Ca₃MgSi₂ (P2₁/m, monoclinic) by hybrid DFT (HSE06) => calculated energy band gap 0.28 eV
LiY₃SiSe₇ (P6₃, hexagonal) by hybrid DFT (HSE06) => calculated energy band gap 2.81 eV